{"formula": "OH-terminated α-cristobalite SiO2(101) with 4.9 OH nm⁻² as single silanols", "case": "reaction O-W(NtBu)2(NMe2)* + H2 → O-WH(NtBu)2* + HNMe2 (co-reactant's ligand exchange; following O-H* + W(NtBu)2(NMe2)2 → O-W(NtBu)2(NMe2)* + HNMe2; the grafted W is bonded to one O of the surface), 1.63 nm² supercell", "xc": "rev-vdW-DF2//r²SCAN+rVV10", "remark": "r2SCAN+rVV10 missed its lab check on barriers", "E(TS) − E(adsorbed reactants) [eV]": 1.39, "energy of the transition state with respect to the infinitely separated reactants [eV]": 1.30, "reverse barrier height measured from the adsorbed product state [eV]": 1.50}